## elementary step RuO(CH2CHCHCH2)* + * → Ru(CH2CHCHCH2)* + O* on Ru(10-15)
optB88-vdW//rev-vdW-DF2 results
remark: this method puts whole depositions too far uphill; a bond is so stretched that an adsorbate may be little more than its pieces
reaction energy (each species adsorbed separately): -0.49 eV

## gaseous WF5(OEt)⁺, doublet, cation of: ethoxopentafluorotungsten
ωB97X-D3(BJ) results
remark: the ion is at best metastable
shortest W-F distance (center to ligand): 1.790 Å
longest W-F distance (center to ligand): 1.828 Å
W-O distance: 2.094 Å
smallest F-W-F angle: 89 degrees
largest F-W-F angle: 170 degrees
smallest F-W-O angle: 81 degrees

## polar o-phase (Pca21) HfO2 (100) film with 8 layers of metal ions and vacuum on both sides, polar axis c, with 2 H2O taken up on each face per 25 Å² cell
PBEsol on r2SCAN+rVV10 geometries results
remark: the same calculation in r2SCAN+rVV10 missed its lab check
surface energy (mean of both faces, relative to the crystal and free H2O at 0 K): -0.17 J/m²
energy change from the bare film (per H2O taken up, negative if favorable): -1.429 eV

## MoOCl4 on unpassivated, bare Ir(111), coverage 0.98 per nm², intact
r2SCAN+rVV10 results
remark: partly dissociated, with a bond stretched by over 18%; at best metastable, as a reacted form is lower in r2SCAN+rVV10
shortest bond from adsorbate Mo to surface Ir: 2.49 Å
shortest bond from adsorbate Cl to surface Ir: 2.36 Å
shortest bond from adsorbate O to surface Ir: 2.05 Å
largest change in Mo-Cl bond length on adsorption: 0.529 Å
largest change in Mo-O bond length on adsorption: 0.111 Å